Computed values

formula & space group & case & method & remark & Voronoi spin population of the atom [electrons] \\
\hline
monoclinic HfO$_2$ & P2$_1$/c & complex of indium on the hafnium site and sulfur on the oxygen site (InHf–SO), charge 0, spin 1/2, on the O site with 3 Hf at a mean 2.08 Å, about C1 symmetry, nucleus: Hf with 6 O at 2.07 to 2.19 Å and 1 S at 2.46 Å, 2.46 Å from the atom with the most spin & r²SCAN on HSE06 geometries & this charge is never the stable one & -0.002 \\